According to scalar-relativistic CCSD(T), an isolated pair of neutral Zr and Ag atoms (lowest electronic state found, relative to the separate atoms) (remark: not checked against measurements) has an interaction energy (0.9 Å apart) of 330.1 eV, an interaction energy (1 Å apart) of 202.6 eV, an interaction energy (1.1 Å apart) of 127.6 eV, an interaction energy (1.2 Å apart) of 81.89 eV, an interaction energy (1.3 Å apart) of 53.10 eV and an interaction energy (1.4 Å apart) of 34.66 eV.
According to HSE06 ΔSCF on r²SCAN+rVV10 geometries, a Zn atom (in C2H5Zn; bonded to C, and to 3 O of the surface) of reacted ZnEt2 (split into C2H5Zn (on O) and C2H5 (on Al)) on OH-terminated amorphous Al$_{2}$O$_{3}$ (7.2 OH nm⁻²) (adsorption density 0.45 nm⁻²) (remark: its lab check passed, but had no case like this; one small patch, and a learned potential made the glass; the surface is metastable, as it has a lower form; its calibration, in a metal, may not carry over; other products may be lower) has a core-level Zn 2p3/2 binding energy (from the vacuum level of the adsorbate-free surface, calibrated to one measured line) of 1026.86 eV.
According to r²SCAN + dilute-defect thermodynamics, a native silicon interstitial (Si$_\text{i}$) in ScSi (scandium monosilicide) (space group Cmcm, No. 63) (remark: not checked against measurements) has an effective formation energy at low temperature (stoichiometric crystal) of 3.36 eV.
At the optB86b-vdW level, AbA/CaC/AcA/CbC/BcB-stacked 5-layer WSe$_{2}$ (stacking notation starts at the bottom, capitals mark anions) (remark: not checked against measurements) shows a lattice constant (fixed at the lone layer's) of 3.297 Å, an interlayer binding energy (per interface) of 25.13 meV/Å², an electrostatic potential step (vacuum above minus below) of -0.1 mV and an out-of-plane 2D polarization (positive upward) of -0.001 pC/m.
At the DFT-HSE06 level, OsLuB$_{2}$ (space group Pnma, No. 62) (r2SCAN-relaxed structure, b < a < c) shows a mean Fermi velocity of 3.00 ×10⁵ m/s.
At the HSE06 ΔSCF on r²SCAN+rVV10 geometries level, an O atom (bonded to 2 Si of the surface) of reacted MoO2Cl2 (split into Cl2MoO (on N) and O (on Si)) on Si(100)-(2×1), with one NH2 and one H on each dimer, and every NH2 on the same side of the row (coverage 0.85 per nm²) (remark: its lab check passed, but had no case like this; other products may be lower) shows a core-level O 1s binding energy (from the vacuum level of the adsorbate-free surface, calibrated to one measured line) of 535.51 eV.
According to a collision-limit estimate on r²SCAN-D4//PBE0-D3(BJ), the gas-phase reaction Fe(CO)4(PF3) → Fe(CO)4 + PF3 (remark: not checked against measurements; a ground state's spin is unsure) has a log10 of an upper bound on the high-pressure rate constant in s⁻¹ (200 °C) of 1.0, a log10 of an upper bound on the high-pressure rate constant in s⁻¹ (300 °C) of 4.2 and a log10 of an upper bound on the high-pressure rate constant in s⁻¹ (400 °C) of 6.5.
At the r²SCAN+rVV10 level, OH on an otherwise clean Pd(111) surface (molecular adsorbate, areal density 0.95 nm⁻²) shows a deformation energy of the surface of 0.16 eV, a deformation energy of the adsorbate of 0.01 eV, an interaction energy of the deformed adsorbate and surface of -2.81 eV, a nonlocal dispersion term of the adsorption energy of -0.16 eV, a zero-point energy change on adsorption of 0.11 eV and a highest harmonic wavenumber of the adsorbate of 3786 cm-1.
At the PBEsol on rescaled r²SCAN geometries level, a free-standing 4.05 nm thick (111) film of Au (space group Fm-3m) (17 atomic layers, 300 K, current along [1-21]) (remark: not checked against measurements) shows a ballistic conductance per width of 43.7 G₀/nm, a ballistic conductance per cross-sectional area of 0.846 ×10¹⁵ S/m², a ratio to the bulk's ballistic conductance per area of 0.958 and a ratio to the bulk's conductivity (at the same constant relaxation time) of 0.942.
At the DD-PBE0 on HSE06 geometries level, a fluorine–carbon defect pair (F$_\text{i}$–C$_\text{i}$) in 4H-carborundum (space group P6$_{3}$mc, No. 186) (4H polytype, charge -2, spin 1/2, about Cs symmetry, nucleus: Si with 4 C at 1.80 to 1.93 Å and 1 F at 1.91 Å, 1.8 Å from the atom with the most spin, mean of 2 alike) (remark: the isotropic part lacks core polarization) shows an isotropic ²⁹Si hyperfine coupling a of -30.5 MHz and an axial ²⁹Si hyperfine coupling b (A∥ = a + 2b) of -3.63 MHz.
According to a collision-limit estimate on CCSD(T)//PBE0-D3(BJ), the gas-phase reaction BMe(NH2)2 → B(NH2)2 + Me (remark: not checked against measurements) has a log10 of an upper bound on the high-pressure rate constant in s⁻¹ (200 °C) of -29.6, a log10 of an upper bound on the high-pressure rate constant in s⁻¹ (300 °C) of -21.1 and a log10 of an upper bound on the high-pressure rate constant in s⁻¹ (400 °C) of -15.2.
According to harmonic transition-state theory on rev-vdW-DF2, Ru(CO)* → Ru* + CO* on the Ru(10$\bar{1}$1) surface (remark: this method missed its lab check on barriers) has a log10 of the forward rate constant in s⁻¹ (200 °C) of 10.7, a log10 of the forward rate constant in s⁻¹ (300 °C) of 11.1, a log10 of the forward rate constant in s⁻¹ (400 °C) of 11.4 and a log10 of the backward rate constant in s⁻¹ (300 °C, per site at unit coverages) of 10.2.
According to B2GP-PLYP-D3(BJ)//ωB97X-D3(BJ), the reaction SnF$_{3}$I(g) + e⁻ → I⁺(g) + SnF$_{3}$⁻(g) + e⁻ (remark: not checked against measurements) has a thermochemical threshold energy at 0 K of 8.60 eV.
At the r²SCAN+rVV10 on rescaled rev-vdW-DF2 geometries level, C at a subsurface interstitial site of Si-terminated NbSi$_{2}$(10$\bar{1}$2) (1.0 C atoms/nm², lowest-energy site 2.15–4.3 Å below the surface) (remark: the same calculation in rev-vdW-DF2 missed its lab check on pure metals) shows an absorption energy (C taken from gaseous CH4 minus 2 H2, negative if exothermic) of 3.63 eV and an energy relative to C on the surface of 1.66 eV.
According to r²SCAN + Landauer transport, two CsCl-type IrAl(110) crystals separated by 7 atomic planes of rock-salt TiN(111) with Ti termination (bottom-up layer order, 6:10:6 surface meshes in the common cell, largest strain 1.3%, in-plane misorientation of close-packed rows 19° between layers 1 and 2 and 19° between layers 2 and 3) (remark: this method missed its lab check on sharp joins of pure metals; an idealized interface) has a specific resistance of 10.3 fΩ m², a mean electron reflection probability of 75.8 % and a Landauer conductance per area of 0.07329 ×10¹⁵ S/m².
According to r²SCAN with HSE06 band edges, a hafnium dopant on a gallium site (Hf$_\text{Ga}$) in GaN (gallium(III) nitride) (remark: a further charge may be stable; this method missed its lab check) has a highest stable charge of 1 e and a lowest stable charge of 0.00 e.
According to CCSD(T)//PBE0-D3(BJ), the gas-phase reaction P(NH2)3 → P(NH2)2 + NH2 (remark: not checked against measurements) has a bond dissociation enthalpy at 298 K of 343.4 kJ/mol.
At the DFT-r2SCAN level, an O atom (neighbours Ga at 1.89 Å (which has 4 O), Ga at 1.94 Å (4 O), Zn at 2.01 Å (4 O); 2.6 Å from the defect) at an O vacancy holding one H (charge 0; as H on metal; the missing O was bonded to 3 Ga; nearest metals Ga at 1.6 Å, Ga at 1.7 Å, Ga at 1.9 Å, Zn at 3.2 Å and Ga at 3.3 Å) in amorphous Ga-Zn mixed oxide with a molar Ga-to-Zn ratio of 5:1 (remark: a learned potential made the glass; this form is never the stable one in HSE06) shows a net s spin on the atom (in its PAW sphere) of 0.021 electrons and a net p spin on the atom (in its PAW sphere) of 0.084 electrons.
According to r²SCAN+rVV10, a free-standing (111) film of 5 cation layers cut from polar orthorhombic (Pca21) HfO2 (polar axis c, with 1 × (O replaced by 2 Cl) on each face per 45 Å² cell) (remark: not checked against measurements; the k-mesh can miss a band edge) has an ionisation energy (polarization's positive face) of 5.93 eV, an ionisation energy (polarization's negative face) of 7.98 eV, an electron affinity (polarization's positive face) of 3.00 eV, an electron affinity (polarization's negative face) of 5.05 eV and a computed band gap (counting any surface states) of 2.93 eV.
According to CCSD(T)//ωB97X-D3(BJ), the gas-phase dissociative electron attachment e⁻ + nHexNH2 → CH3CH2CH2CH2CH2CH2NH + H⁻ (parent molecule: hexylamine) (remark: not checked against measurements) has a thermochemical threshold energy at 0 K of 3.51 eV.
According to DFT-r2SCAN, Heusler Ni2HfAl (space group Fm-3m) (remark: not checked against measurements) has a ballistic conductance per area (across the (001) plane) of 0.693 ×10¹⁵ S/m², a ballistic conductance per area (across the (110) plane) of 0.792 ×10¹⁵ S/m², a ballistic conductance per area (across the (111) plane) of 0.856 ×10¹⁵ S/m² and a ballistic conductance per area (mean over all planes) of 0.793 ×10¹⁵ S/m².
At the transition-state theory on r²SCAN+rVV10 level, the reaction N-H* + Hf(NO3)4 → N-Hf(NO3)3* + HNO3 at a full inhibitor layer of acetylacetone (enol) (bound by Hacac + NH2* → C5H7O2* + NH3; 3.4 per nm²), less one molecule per cell, on amorphous Si$_{3}$N$_{4}$ film surface with NH$_{2}$ and NH site densities of 4.3 and 4.3 nm⁻², respectively (lateral cell area 1.16 nm², under 10 Pa of gas) (remark: not checked against measurements; from a constrained structure, not a true saddle; its edge-sharing tetrahedra may be unusually reactive; one patch of a glass that a learned potential made; the slab has a lower form; the true top may be higher; with estimated vibrations) shows a Arrhenius activation energy of the reaction from the adsorbed state (250 °C) of 2.66 eV, a log10 of the prefactor of the reaction from the adsorbed state in s⁻¹ (250 °C) of 13.1, a log10 of the rate constant of the reaction from the adsorbed state in s⁻¹ (250 °C) of -12.6 and a log10 of the reaction probability per collision (250 °C) of -17.3.
According to DFT-r2SCAN, a beryllium dopant on an aluminum site (Be$_\text{Al}$) in zinc-blende aluminium phosphide has a distance from the Be atom to its nearest neighbour, P (charge -1) of 2.24 Å and a displacement of the Be atom from the lattice site (charge -1) of 0.02 Å.
According to PBEsol + a Boltzmann size-effect model, bcc metallic lithium (no grain boundaries, completely diffuse surface scattering, orientation average) has a thin-film resistivity at 295 K (5 nm thick) of 21.7 μΩ cm, a thin-film resistivity at 295 K (10 nm thick) of 16.7 μΩ cm, a thin-film resistivity at 295 K (20 nm thick) of 13.9 μΩ cm and a thin-film resistivity at 295 K (50 nm thick) of 12.1 μΩ cm.
At the DFT-PBEsol level, amorphous SiO$_{2}$ sandwiched between W(110) electrodes, with extra oxygen at an areal density of 1.8 atoms/nm² (heterointerface 1) (remark: one small model of the interface; the same calculation in HSE06 failed its lab check on electron barriers) shows a hole barrier from the Fermi level to the oxide's VBM of 3.49 eV.
According to ωB97M-V/SMD//B3LYP-D4, aqueous acid attack by H$_{3}$O⁺ on cluster-modeled B$_{2}$O$_{3}$ (B(OH)$_{2}$-OB(OH)$_{2}$) with hydrolytic B-O bond rupture (microsolvated by 3 extra waters, 1 mol/L etchant, associative route) (remark: this method missed its lab check; probably too high, as the hydronium must stay beside the bond) has an electronic energy of the reactant complex relative to the separated reactants of -35.6 kJ/mol, an electronic energy of the first transition state relative to the separated reactants (B-O forms) of -9.4 kJ/mol, an electronic energy of the first intermediate relative to the separated reactants (adduct) of -22.6 kJ/mol, an electronic energy of the second transition state relative to the separated reactants (H transfer) of -3.4 kJ/mol, an electronic energy of the second intermediate relative to the separated reactants (adduct) of -6.6 kJ/mol and an electronic energy of the third transition state relative to the separated reactants (B-O breaks and H transfer) of -3.5 kJ/mol.
According to DFT-r2SCAN, iron diffusion by exchange with a vacancy in Ir (iridium) (space group Fm$\bar{3}$m, No. 225) (Ir-site substitutional–vacancy pair, vacancy also on the Ir site) has a Bader charge of Fe (at the transition state) of 0.81 e, a magnetic moment of Fe (at the transition state) of 2.99 μB, a relaxation volume (at the transition state) of -4.0 Å³ and a shortest Fe-Ir distance (at the transition state) of 2.37 Å.
According to HSE06 ΔSCF on r²SCAN geometries, a fluorine–germanium defect pair (F$_\text{i}$–Ge$_\text{In}$) in bixbyite indium sesquioxide (space group Ia$\bar{3}$, No. 206) (charge 0, on the In site with 6 O at 2.18 Å, atom: F with 4 In at 2.17 to 2.68 Å and 6 O at 2.43 to 2.71 Å, part of the defect) (remark: such values missed their lab check, which had only other elements) has a core-level F 1s binding-energy shift (relative to F on O's site at charge +1) of -1.76 eV.
According to r²SCAN+rVV10, the reaction C3H9OSi* + H2 → C3H10OSi + H* at a full inhibitor layer of (dimethylamino)trimethylsilane (bound by SiMe3(NMe2) + H* → SiC3H9* + C2H7N; 3.4 per nm²) on amorphous TiO$_{2}$ surface with an OH density of 4.1 nm⁻² (1.46 nm² periodic slab model) (remark: one patch of a glass that a learned potential made) has a length of the new H-Ti bond in the product of 1.71 Å.
According to DFT-r2SCAN, InP:Mg (F-43m, N_Mg = 6.1×10²⁰ cm⁻³, 3.12% of In sites) (periodic impurity array (q = 0), undoped r2SCAN+rVV10 latt. params., w/o SOC) (remark: the same calculation in HSE06 missed its lab check) has a rise of the absorption edge of 0.366 eV, an optical effective mass of the holes of 0.530 m_e and a unscreened plasma energy of 1.26 eV.
According to r²SCAN+rVV10//rev-vdW-DF2, the reaction CH3N(CH3)CH2C(CH3)O* → CH3CCH2N(CH3)CH3* + O* on Al/Ni-terminated NiAl(110) (remark: the same calculation in rev-vdW-DF2 missed its lab check) has an activation barrier from the adsorbed reactant of 0.58 eV and an energy of the transition state relative to the gas-phase reactant of -1.19 eV.
According to r²SCAN+rVV10, a parallel bilayer of CdI2-type CaCl2 on InSe sliding from AbbA BcA to AbbA CaB stacking (site order bottom to top, uppercase = anion, coherently strained layers) (remark: not checked against measurements) has a lattice constant of 4.026 Å, a biaxial strain of the InSe layer of 0.52 %, a biaxial strain of the CdI2-type CaCl2 layer of -1.2 %, a change in the electrostatic potential step (vacuum above minus below) of -71.4 mV, a switchable 2D polarization (half the magnitude of the change in the vertical dipole per area) of 0.316 pC/m and an interlayer binding energy (in AbbA CaB stacking) of 11.54 meV/Å².